Relaxed structures from a DFT study of the As vacancy at the As core of the Frank partial of vacancy type in GaAs (F-43m)

They can include metastable forms and reference structures, such as a clean host or a free molecule. Learned potentials proposed many of the starting structures, and made any amorphous part.

The defect in the dipole's cell (As307Ga308, charge +1), relaxed in r2SCAN:
615
Lattice="21.3215 -21.2769 -1.8854 20.0624 21.2769 1.9412 0 0 16.0337" pbc="T T T"
Ga 10.284 -3.603 -0.066
Ga 26.272 -11.036 0.036
As 26.288 -8.582 0.037
Ga 28.541 -7.629 0.018
As 33.073 -7.487 0.042
Ga 7.867 -6.62 0.04
As 21.716 -5.308 0.05
As 28.522 -5.219 0.028
Ga 24.017 -4.542 0.042
As 7.918 -4.148 0.028
Ga 30.566 -3.893 0.041
Ga 3.355 -2.955 0.031
As 24.117 -2.109 0.042
Ga 29.559 -1.706 0.037
Ga 26.38 -1.226 0.027
As 3.494 -0.468 0.041
As 37.706 -0.362 0.05
As 19.091 -18.344 0.09
Ga 21.473 -17.578 0.094
As 21.565 -15.116 0.073
Ga 23.916 -14.331 0.064
Ga 16.934 -14.092 0.075
As 23.956 -11.871 0.053
As 16.992 -11.625 0.066
Ga 19.339 -10.944 0.063
Ga 12.429 -10.378 0.071
As 19.378 -8.495 0.058
As 12.445 -7.918 0.078
Ga 21.7 -7.752 0.051
Ga 14.807 -7.338 0.064
Ga 35.275 -6.282 0.059
As 14.839 -4.892 0.074
Ga 17.201 -4.33 0.051
As 35.282 -3.752 0.054
Ga 37.638 -2.861 0.058
As 17.271 -1.917 0.064
Ga 19.581 -1.175 0.059
As 12.664 1.871 0.274
Ga 9.448 7.528 1.831
As 7.309 6.206 1.948
As 9.533 9.987 1.902
Ga 11.687 11.3 1.929
Ga 29.681 -10.647 2.034
As 29.763 -8.185 2.042
Ga 25.148 -7.766 2.043
Ga 31.898 -6.81 2.049
As 25.158 -5.317 2.043
As 11.341 -4.409 2.04
Ga 27.419 -4.396 2.031
As 31.897 -4.299 2.045
Ga 13.714 -3.905 2.041
As 4.519 -3.82 2.032
Ga 6.912 -3.132 2.039
As 27.743 -1.965 2.033
As 13.648 -1.451 2.023
Ga 23.006 -1.248 2.048
Ga 16.084 -1.058 2.016
As 7.191 -0.61 2.03
As 34.065 -0.314 2.042
Ga 4.809 0.326 2.019
Ga 31.877 0.994 2.031
As 23.002 1.179 2.049
Ga 25.309 1.956 2.036
As 4.915 2.829 2.011
As 32.152 3.48 2.022
Ga 7.281 3.66 2.016
Ga 34.534 4.036 2.023
As 25.306 4.364 2.028
Ga 27.649 4.939 2.023
Ga 20.828 5.297 2.043
As 34.642 6.527 2.01
As 27.724 7.375 2.007
As 14.089 7.578 1.951
As 20.841 7.735 2.001
Ga 30.102 7.883 2.008
Ga 16.333 8.546 1.985
Ga 23.158 8.482 2.003
As 30.124 10.344 1.999
As 23.187 10.926 1.986
As 16.303 10.991 1.963
Ga 25.527 11.615 1.99
Ga 18.609 11.848 1.974
As 25.565 14.064 1.977
As 18.636 14.306 1.961
Ga 20.977 15.099 1.97
As 21.046 17.56 1.961
As 22.655 -18.406 2.106
Ga 17.925 -17.489 2.094
As 25.09 -15.14 2.076
As 18.049 -15.008 2.079
Ga 20.408 -14.274 2.079
Ga 27.421 -14.274 2.056
As 20.47 -11.812 2.066
As 27.457 -11.782 2.051
As 13.542 -11.317 2.064
Ga 22.804 -11.041 2.059
Ga 15.892 -10.696 2.067
As 22.839 -8.585 2.053
As 15.92 -8.242 2.062
Ga 18.271 -7.612 2.06
As 8.974 -7.522 2.052
Ga 11.323 -6.909 2.05
As 18.3 -5.177 2.061
Ga 20.615 -4.451 2.053
Ga 34.058 -2.95 2.051
As 20.699 -2.015 2.058
Ga 38.944 0.451 2.052
As 16.168 1.325 2.128
Ga 18.459 2.082 2.072
As 18.538 4.507 2.061
Ga 14.046 5.179 2.153
As 11.605 4.605 2.478
As 10.838 6.762 3.681
Ga 12.887 8.207 3.927
As 12.886 10.652 3.935
As 15.147 14.222 3.95
As 19.964 20.873 3.949
As 12.45 -7.899 4.027
Ga 28.516 -7.596 4.036
As 33.08 -7.501 4.049
Ga 14.806 -7.306 4.049
As 28.509 -5.197 4.042
As 14.829 -4.851 4.036
Ga 24.019 -4.545 4.048
Ga 30.564 -3.891 4.046
Ga 3.355 -2.954 4.025
As 17.23 -1.879 4.043
Ga 29.558 -1.704 4.021
Ga 19.551 -1.167 4.044
Ga 26.383 -1.232 4.045
As 3.502 -0.469 3.998
Ga 1.155 0.396 3.996
As 30.538 0.498 4.039
Ga 35.356 0.51 4.037
As 26.411 1.15 4.047
Ga 21.859 2.017 4.044
As 35.608 3.047 4.032
Ga 3.71 3.664 4.005
As 28.737 4.126 4.044
As 21.922 4.452 4.046
Ga 31.123 4.49 4.038
Ga 24.229 5.199 4.048
As 31.207 6.951 4.017
Ga 33.57 7.496 4.017
As 24.277 7.631 4.006
As 17.398 7.682 4
Ga 26.616 8.295 3.991
Ga 19.702 8.54 4.005
As 26.65 10.733 3.987
As 19.735 10.999 3.982
Ga 29.023 11.286 4
Ga 15.124 11.74 3.962
Ga 22.066 11.786 3.987
As 22.121 14.248 3.975
Ga 24.478 14.98 3.983
Ga 17.464 15.115 3.961
As 17.501 17.587 3.951
Ga 19.869 18.394 3.959
As 19.092 -18.345 4.104
Ga 21.474 -17.581 4.113
As 21.563 -15.118 4.088
Ga 23.913 -14.335 4.085
Ga 16.933 -14.097 4.079
As 23.949 -11.874 4.068
As 16.993 -11.63 4.066
Ga 26.26 -11.035 4.056
Ga 19.339 -10.945 4.068
Ga 12.437 -10.361 4.051
As 26.279 -8.579 4.052
As 19.38 -8.496 4.06
Ga 21.702 -7.752 4.057
Ga 7.901 -6.555 4.056
Ga 35.277 -6.284 4.063
As 21.718 -5.308 4.054
Ga 17.193 -4.294 4.058
As 7.985 -4.057 4.066
As 35.283 -3.753 4.053
Ga 10.367 -3.446 4.13
Ga 37.638 -2.859 4.065
As 24.118 -2.112 4.051
As 37.706 -0.361 4.054
As 19.556 1.263 4.08
Ga 14.748 1.772 4.118
As 8.394 2.691 4.069
As 15.064 4.24 4.112
Ga 17.337 5.218 4.054
Ga 13.058 -0.196 4.162
Ga 8.325 0.129 4.154
Ga 10.657 3.558 4.449
As 10.571 -0.955 4.748
Ga 28.622 1.834 4.799
Ga 9.541 7.294 5.837
As 7.307 6.166 5.928
As 9.595 9.84 5.85
Ga 11.689 11.276 5.937
Ga 29.71 -10.689 5.976
As 15.916 -8.252 6.042
As 29.775 -8.211 6.012
Ga 11.36 -7.035 6.049
Ga 31.897 -6.808 6.045
As 11.423 -4.594 6.029
Ga 27.419 -4.387 6.048
As 4.483 -3.831 6.036
As 27.762 -1.959 6.045
Ga 22.983 -1.258 6.048
As 34.125 -0.346 6.05
Ga 4.668 0.342 6.027
Ga 31.936 0.872 6.04
As 22.951 1.169 6.044
Ga 25.231 1.915 6.037
As 4.891 2.83 6.022
As 32.149 3.417 6.03
Ga 34.52 4.027 6.034
As 25.348 4.346 6.032
Ga 27.676 5.073 6.027
Ga 20.802 5.295 6.041
As 34.64 6.518 6.023
As 13.993 7.473 5.957
As 27.712 7.472 6.013
As 20.858 7.735 6.004
Ga 30.107 7.904 6.014
Ga 16.247 8.487 5.988
Ga 23.174 8.495 6.005
As 30.134 10.361 6.003
As 23.203 10.94 5.992
As 16.281 10.951 5.968
Ga 25.55 11.623 5.995
Ga 18.589 11.829 5.979
As 25.598 14.087 5.988
As 18.628 14.293 5.966
Ga 20.97 15.093 5.973
As 21.044 17.557 5.962
As 22.666 -18.406 6.126
Ga 17.921 -17.488 6.103
As 25.111 -15.142 6.088
As 18.045 -15.007 6.087
Ga 20.402 -14.273 6.087
Ga 27.461 -14.295 6.074
As 20.467 -11.811 6.074
As 27.472 -11.797 6.051
As 13.532 -11.295 6.067
Ga 22.799 -11.038 6.07
Ga 15.889 -10.703 6.061
As 22.837 -8.582 6.062
Ga 25.145 -7.76 6.055
Ga 18.266 -7.618 6.06
As 8.982 -7.537 6.053
As 25.158 -5.312 6.053
As 18.294 -5.184 6.054
Ga 20.609 -4.456 6.056
As 31.896 -4.294 6.05
Ga 13.76 -3.966 6.064
Ga 6.849 -3.13 6.057
Ga 34.073 -2.965 6.058
As 20.671 -2.023 6.051
As 13.879 -1.527 6.102
Ga 16.236 -1.052 6.124
As 6.948 -0.6 6.068
Ga 38.953 0.449 6.06
Ga 18.414 2.097 6.085
Ga 7.271 3.639 6.075
As 18.498 4.519 6.075
Ga 13.886 5.03 6.078
As 16.098 1.345 6.155
As 12.039 3.425 6.373
As 10.421 -1.107 7.289
Ga 28.623 1.835 7.271
Ga 10.293 -3.56 7.928
As 10.707 6.809 7.888
As 12.876 10.624 7.946
Ga 28.539 -7.626 8.031
As 28.521 -5.217 8.042
As 14.857 -4.944 8.039
As 7.932 -4.135 8.037
Ga 3.356 -2.953 8.043
As 24.119 -2.109 8.048
Ga 26.383 -1.227 8.037
Ga 8.348 0.222 7.956
Ga 1.154 0.396 8.034
As 30.536 0.499 8.038
As 26.413 1.154 8.03
As 35.606 3.044 8.039
Ga 3.731 3.661 8.031
As 28.738 4.131 8.012
As 21.923 4.451 8.038
Ga 31.125 4.491 8.017
Ga 24.228 5.199 8.014
As 31.207 6.952 8.016
Ga 33.566 7.511 8.019
As 24.272 7.631 8.014
As 17.444 7.763 7.992
Ga 12.831 8.16 7.956
Ga 26.612 8.291 8.032
Ga 19.741 8.578 7.998
As 26.644 10.728 8.01
As 19.751 11.026 7.985
Ga 29.015 11.277 8.004
Ga 15.111 11.733 7.964
Ga 22.078 11.798 7.992
As 15.143 14.221 7.956
As 22.12 14.253 7.98
Ga 24.47 14.976 7.984
Ga 17.463 15.116 7.966
As 17.504 17.589 7.957
Ga 19.877 18.398 7.965
As 19.989 20.877 7.956
As 19.087 -18.343 8.111
Ga 21.468 -17.577 8.117
As 21.563 -15.115 8.092
Ga 23.914 -14.33 8.085
Ga 16.933 -14.09 8.087
As 23.954 -11.869 8.071
As 16.99 -11.623 8.072
Ga 26.27 -11.032 8.056
Ga 19.337 -10.944 8.075
Ga 12.425 -10.376 8.08
As 26.287 -8.579 8.055
As 19.376 -8.496 8.065
As 12.444 -7.915 8.078
Ga 21.698 -7.752 8.064
As 33.074 -7.485 8.057
Ga 14.817 -7.374 8.051
Ga 7.875 -6.611 8.053
Ga 35.276 -6.281 8.073
As 21.716 -5.308 8.059
Ga 24.017 -4.542 8.055
Ga 17.21 -4.345 8.075
Ga 30.566 -3.894 8.055
As 35.282 -3.751 8.07
Ga 37.638 -2.86 8.074
As 17.295 -1.936 8.111
Ga 29.559 -1.706 8.054
Ga 19.597 -1.181 8.083
Ga 12.742 -0.599 8.092
As 3.497 -0.467 8.054
As 37.706 -0.362 8.066
Ga 35.355 0.508 8.062
As 19.597 1.248 8.053
Ga 21.888 2.016 8.056
As 8.546 2.833 8.063
As 15.095 4.486 8.13
Ga 17.374 5.333 8.08
Ga 14.993 2.08 8.24
Ga 10.691 4.301 8.227
As 12.628 1.715 8.927
Ga 9.461 7.543 9.83
As 9.532 10 9.909
Ga 11.689 11.303 9.941
Ga 29.678 -10.636 10.041
As 11.324 -4.456 10.041
Ga 27.419 -4.397 10.047
As 4.506 -3.829 10.045
Ga 6.895 -3.16 10.043
As 27.743 -1.965 10.047
As 13.743 -1.743 10.043
As 7.17 -0.645 10.023
Ga 4.806 0.32 10.034
Ga 31.874 0.994 10.048
Ga 25.322 1.957 10.047
As 4.957 2.822 10.042
As 32.15 3.48 10.038
Ga 34.533 4.036 10.039
As 25.308 4.365 10.037
Ga 27.65 4.939 10.035
Ga 20.831 5.304 10.042
As 7.338 6.188 9.974
As 34.641 6.526 10.025
As 27.725 7.374 10.02
As 14.093 7.626 9.962
As 20.848 7.743 10.015
Ga 30.102 7.881 10.021
Ga 23.164 8.487 10.016
Ga 16.339 8.569 9.991
As 30.122 10.341 10.009
As 23.192 10.932 10
As 16.308 11.01 9.975
Ga 25.532 11.621 10.004
Ga 18.615 11.859 9.985
As 25.572 14.072 9.991
As 18.639 14.315 9.974
Ga 20.98 15.104 9.982
As 21.047 17.564 9.974
As 22.662 -18.407 10.122
Ga 17.92 -17.485 10.111
As 25.095 -15.144 10.089
As 18.045 -15.004 10.095
Ga 20.404 -14.272 10.094
Ga 27.429 -14.28 10.06
As 20.466 -11.809 10.081
As 27.459 -11.784 10.065
As 13.539 -11.32 10.075
Ga 22.8 -11.038 10.075
Ga 15.893 -10.71 10.078
As 22.836 -8.582 10.068
As 15.922 -8.262 10.068
As 29.761 -8.176 10.056
Ga 25.146 -7.762 10.06
Ga 18.273 -7.632 10.075
As 8.96 -7.55 10.063
Ga 11.308 -6.945 10.057
Ga 31.899 -6.809 10.065
As 25.156 -5.314 10.058
As 18.313 -5.201 10.075
Ga 20.625 -4.461 10.069
As 31.896 -4.298 10.062
Ga 13.74 -4.135 10.051
Ga 34.058 -2.95 10.068
As 20.726 -2.027 10.072
Ga 23.027 -1.251 10.063
Ga 16.121 -1.103 10.086
As 34.064 -0.314 10.059
Ga 38.944 0.451 10.069
As 23.021 1.177 10.055
As 16.3 1.289 10.102
Ga 18.561 2.088 10.074
Ga 7.359 3.62 10.061
As 18.54 4.517 10.058
Ga 13.991 5.236 10.163
As 11.576 4.709 10.646
As 12.82 1.449 11.409
As 10.833 6.855 11.718
Ga 12.889 8.245 11.941
As 12.446 -7.923 12.042
Ga 3.351 -2.96 12.042
Ga 29.558 -1.704 12.038
As 3.495 -0.475 12.012
Ga 1.153 0.395 12.012
Ga 15.119 2.09 12.036
As 35.604 3.047 12.049
Ga 3.725 3.657 12.018
As 21.929 4.452 12.049
As 31.204 6.948 12.032
Ga 33.566 7.494 12.031
As 24.275 7.628 12.02
As 17.441 7.769 12.015
Ga 26.614 8.287 12.004
Ga 19.74 8.584 12.022
As 12.893 10.679 11.957
As 26.642 10.722 12.002
As 19.75 11.031 11.997
Ga 29.015 11.265 12.012
Ga 15.131 11.754 11.978
Ga 22.077 11.798 12.002
As 15.149 14.232 11.967
As 22.121 14.255 11.99
Ga 24.474 14.974 11.997
Ga 17.467 15.12 11.976
As 17.502 17.59 11.967
Ga 19.87 18.395 11.974
As 19.964 20.873 11.964
As 19.09 -18.344 12.118
Ga 21.472 -17.581 12.123
As 21.561 -15.117 12.101
Ga 23.911 -14.334 12.093
Ga 16.93 -14.095 12.099
As 23.947 -11.872 12.081
As 16.988 -11.627 12.089
Ga 26.259 -11.032 12.067
Ga 19.337 -10.949 12.087
Ga 12.431 -10.378 12.066
As 26.278 -8.577 12.067
As 19.379 -8.502 12.082
Ga 21.701 -7.755 12.076
Ga 28.517 -7.597 12.055
As 33.079 -7.496 12.071
Ga 14.817 -7.379 12.081
Ga 7.856 -6.63 12.069
Ga 35.278 -6.282 12.083
As 21.721 -5.311 12.076
As 28.508 -5.197 12.061
As 14.854 -4.949 12.075
Ga 24.022 -4.545 12.068
Ga 17.207 -4.344 12.075
As 7.899 -4.157 12.071
Ga 30.563 -3.892 12.064
As 35.283 -3.752 12.071
Ga 37.639 -2.859 12.083
As 24.126 -2.112 12.072
As 17.29 -1.929 12.06
Ga 19.598 -1.178 12.061
Ga 26.389 -1.231 12.065
Ga 12.719 -0.857 12.082
As 37.705 -0.361 12.071
Ga 8.235 0.098 12.149
As 30.535 0.499 12.057
Ga 35.355 0.511 12.054
As 26.407 1.151 12.069
As 19.615 1.252 12.088
Ga 21.904 2.017 12.058
As 8.557 2.598 12.089
As 28.733 4.125 12.061
As 15.189 4.479 12.111
Ga 31.12 4.488 12.054
Ga 24.233 5.198 12.058
Ga 17.454 5.339 12.069
Ga 10.27 -3.647 12.156
Ga 11.057 2.937 12.271
As 10.35 -1.224 12.782
Ga 28.619 1.834 12.82
Ga 9.518 7.329 13.821
As 7.315 6.153 13.927
As 9.588 9.864 13.864
Ga 29.711 -10.691 13.998
As 29.776 -8.213 14.034
Ga 4.654 0.338 14.042
As 4.931 2.823 14.018
As 32.146 3.418 14.047
Ga 7.342 3.613 14.036
As 25.343 4.344 14.05
Ga 27.671 5.069 14.044
As 34.637 6.52 14.039
As 13.986 7.486 13.979
As 27.707 7.467 14.03
As 20.864 7.735 14.021
Ga 30.102 7.895 14.031
Ga 16.252 8.497 14.011
Ga 23.175 8.486 14.023
As 30.127 10.349 14.021
As 23.19 10.926 14.009
As 16.28 10.959 13.988
Ga 11.689 11.284 13.959
Ga 25.533 11.592 14.013
Ga 18.592 11.834 13.998
As 25.56 14.045 14.005
As 18.626 14.297 13.984
Ga 20.969 15.092 13.99
As 21.04 17.556 13.979
As 22.668 -18.406 14.129
Ga 17.921 -17.487 14.119
As 25.108 -15.143 14.094
As 18.045 -15.005 14.105
Ga 20.403 -14.273 14.103
Ga 27.454 -14.294 14.067
As 20.466 -11.811 14.093
As 27.471 -11.798 14.059
As 13.53 -11.298 14.088
Ga 22.799 -11.039 14.086
Ga 15.888 -10.707 14.096
As 22.837 -8.583 14.081
As 15.916 -8.258 14.096
Ga 25.146 -7.761 14.073
As 8.97 -7.56 14.073
Ga 18.267 -7.629 14.085
Ga 11.355 -7.082 14.075
Ga 31.896 -6.806 14.066
As 25.158 -5.312 14.073
As 18.3 -5.197 14.084
As 11.414 -4.655 14.069
Ga 20.613 -4.461 14.079
Ga 27.419 -4.388 14.069
As 31.895 -4.292 14.069
Ga 13.763 -4.049 14.079
As 4.466 -3.846 14.055
Ga 6.833 -3.168 14.075
Ga 34.073 -2.965 14.076
As 20.684 -2.028 14.08
As 27.762 -1.959 14.069
As 13.898 -1.619 14.055
Ga 22.993 -1.258 14.072
Ga 16.246 -1.065 14.069
As 6.915 -0.636 14.09
As 34.124 -0.345 14.067
Ga 38.952 0.45 14.077
Ga 31.935 0.873 14.058
As 22.949 1.169 14.079
As 16.166 1.338 14.099
Ga 25.229 1.913 14.065
Ga 18.474 2.096 14.075
Ga 34.517 4.028 14.051
As 18.542 4.524 14.081
Ga 14.014 5.046 14.149
Ga 20.836 5.295 14.058
As 12.041 3.493 14.503
As 10.382 -1.183 15.301
Ga 28.621 1.836 15.294
Ga 12.716 -0.535 15.892
As 10.664 6.856 15.881
Ga 8.331 0.193 15.965
Ga 3.733 3.66 16.017
As 28.735 4.132 16.032
Ga 31.122 4.491 16.037
Ga 24.228 5.193 16.039
As 31.205 6.952 16.035
Ga 33.564 7.51 16.038
As 24.267 7.624 16.036
As 17.458 7.78 16.011
Ga 12.832 8.154 15.985
Ga 19.752 8.587 16.016
As 12.874 10.619 15.969
As 26.636 10.715 16.03
As 19.752 11.03 16.004
Ga 29.007 11.26 16.025
Ga 15.11 11.73 15.987
Ga 22.076 11.795 16.011
As 15.143 14.219 15.977
As 22.111 14.248 15.999
Ga 24.46 14.962 16.003
Ga 17.463 15.114 15.987
As 17.504 17.588 15.976
Ga 19.877 18.396 15.984
As 19.988 20.876 15.973
Ga 1.152 0.396 16.051
As 30.536 0.499 16.057
Ga 35.356 0.509 16.079
As 26.411 1.155 16.056
As 19.563 1.254 16.093
Ga 21.863 2.015 16.088
As 8.512 2.835 16.084
As 35.606 3.045 16.055
As 21.923 4.448 16.068
Ga 17.461 5.36 16.096
Ga 26.607 8.281 16.052
Ga 15.077 2.099 16.151
Ga 10.554 4.388 16.221
As 15.208 4.497 16.163
